Simulation summary

MACE-MPA-0 (machine-learned potential) run on tetragonal Sc2AsSe in P4/mmm, No. 123 (remark: without LO-TO splitting) finished: top zone-centre optical mode = 231 1/cm
AM05 run on tetragonal MoNi in P4/nmm, No. 129 finished: frequency of the lowest Γ-point optical mode (negative values denote imaginary frequencies) = 37.85 1/cm
HISS+SOC run on cubic SrCaPtCu in F-43m, No. 216 finished: calculated band gap = 0.00 eV
r2SCAN meta-GGA run on wurtzite GaSb in P63mc finished: volume per atom = 28.8 Å³ per atom